First-principles data

Al2 Mg1 Ni2 (space group P4/mbm); r2SCAN; states at the Fermi level: 0.32 per eV per atom
La6 Mg3 N1 (space group R-3m); r2SCAN; states at the Fermi level: 0.88 per eV per atom
Ni1 Pd4 V1 (space group C2/m); r2SCAN; states at the Fermi level: 0.87 per eV per atom
Ca2 Pd1 Pt1 (space group Fm-3m); r2SCAN; states at the Fermi level: 0.21 per eV per atom
Ba1 Ga2 Ni1 Zn1 (space group P4/mmm); r2SCAN; states at the Fermi level: 0.36 per eV per atom
Ag2Mn3S6 (space group C2/m); r2SCAN; states at the Fermi level: 0.15 per eV per atom
Mn1 Nb2 Ta2 (space group I4/mmm); r2SCAN; states at the Fermi level: 0.75 per eV per atom
Sc2IrPt (space group P4/mmm); r2SCAN; states at the Fermi level: 0.41 per eV per atom